1. Hf0.5Zr0.5O2 (Pca2₁), (111) film with εxx = εyy = 0% in the film plane, one Hf16Zr16O64 SQS supercell, homogeneous reversal, former spacer layers carrying the polarization afterwards and former polar layers acting as spacers: HSE06 on r²SCAN+rVV10 geometries (remark: another path to the same state is lower) theoretical E_gap (at the transition state) 6.15 eV